Computed values

We ran r2SCAN on rocksalt hafnium nitride in Fm-3m and found that its DOS near EF (about ±0.4 eV) is 0.290 states/eV per atom and its Γ-point frequency of the computational cell's topmost phonon branch is 500.9 1/cm.